With LDA, we obtain for the (110) surface of ScAgZnAl (F-43m) (4.5 Å film) a density of states within about 0.2 eV of the Fermi level of 0.986 states/eV per atom.

Calculations on a sheet of WSTe (Pmma) (3 layers) with HSE06+D3 yield a calculated smallest direct gap of 1.616 eV.